Na substituting for Nb in Nb4N5 in I4/m (25% Na) was studied in DFT (PBEsol), where its DOS within ~0.4 eV of EF equals 0.182 states/eV per atom.

TiMnCoGe in F-43m was studied in hybrid DFT (HSE06), where its calculated max. energy gap near EF equals 1.212 eV and its calculated electronic gap between occupied and empty levels equals 1.212 eV.